With ωB97M-V//ωB97X-D3(BJ), we obtain for the reaction YCl2(NiPr2)(g) + e⁻ → YCl(NiPr2)⁺(g, rearranged) + Cl⁻(g) + e⁻ (remark: not checked against measurements) a thermochemical reaction threshold ΔE(0 K) of 7.22 eV.

With ωB97M-V//ωB97X-D3(BJ), we obtain for the gas-phase ion-pair formation e⁻ + SbH(NEtMe)2 → SbH(NEtMe)⁻ + NEtMe⁺ (rearranged) + e⁻ (remark: not checked against measurements) a thermochemical reaction threshold ΔE(0 K) of 6.15 eV.

With r2SCAN-D4//ωB97X-D3(BJ), we obtain for the gas-phase dissociative electron attachment e⁻ + LaH(OiPr)2 → La(OiPr)2⁻ + H (remark: not checked against measurements) a thermochemical reaction threshold ΔE(0 K) of 2.18 eV.

With B2GP-PLYP-D3(BJ)//ωB97X-D3(BJ), we obtain for electron-impact ionization of the gaseous pyridine adduct of Fe(CO)3 with loss of neutral pyridine, giving Fe(CO)3⁺ and 2 electrons (py: pyridine) (remark: not checked against measurements; spin-contaminated) a thermochemical reaction threshold ΔE(0 K) of 8.33 eV.

Calculations on the gas-phase dissociative ionization e⁻ + MgCp(OSiMe3) → Mg(OSiMe3) + Cp⁺ + 2 e⁻ with PBE0-D3(BJ)//ωB97X-D3(BJ) (remark: not checked against measurements) yield a thermochemical reaction threshold ΔE(0 K) of 11.67 eV.

With r2SCAN-D4//ωB97X-D3(BJ), we obtain for the gas-phase dissociative electron attachment e⁻ + ScEt2(OH) → ScEt2⁻ + OH (remark: not checked against measurements) a thermochemical reaction threshold ΔE(0 K) of 4.88 eV.

With PBE0-D3(BJ)//ωB97X-D3(BJ), we obtain for the gas-phase ion-pair formation e⁻ + AsMe2(OiPr) → AsMe(OiPr)⁺ + CH3⁻ + e⁻ (remark: not checked against measurements) a thermochemical reaction threshold ΔE(0 K) of 9.84 eV.

Calculations on the gas-phase dissociative ionization e⁻ + Mo(CO)5(SMe2) → Mo(CO)4(SMe2) + CO⁺ + 2 e⁻ with PBE0-D3(BJ)//ωB97X-D3(BJ) (remark: not checked against measurements) yield a thermochemical reaction threshold ΔE(0 K) of 15.61 eV.

With r2SCAN-D4//ωB97X-D3(BJ), we obtain for the dissociative ionization of the gas-phase tetrahydrofuran adduct NbCl5·thf by electron impact into Cl⁺, neutral NbCl4·thf and 2 electrons (thf: tetrahydrofuran) (remark: not checked against measurements) a thermochemical reaction threshold ΔE(0 K) of 16.16 eV.

Calculations on the gas-phase dissociative electron attachment e⁻ + NbCl4(OSiMe3) → NbCl4 + OSiMe3⁻ with ωB97M-V//ωB97X-D3(BJ) (remark: not checked against measurements) yield a thermochemical reaction threshold ΔE(0 K) of 1.07 eV.

Calculations on the gas-phase dissociative ionization e⁻ + Se(NMe2)(OH) → Se(OH) + NMe2⁺ (rearranged) + 2 e⁻ with PBE0-D3(BJ)//ωB97X-D3(BJ) (remark: not checked against measurements) yield a thermochemical reaction threshold ΔE(0 K) of 8.07 eV.

With CCSD(T)//ωB97X-D3(BJ), we obtain for the gas-phase dissociative ionization e⁻ + Htriaz → (CH3)2CHNHNNC(CH3)2⁺ + H + 2 e⁻ (parent molecule: 1,3-diisopropyltriazene) a thermochemical reaction threshold ΔE(0 K) of 9.38 eV.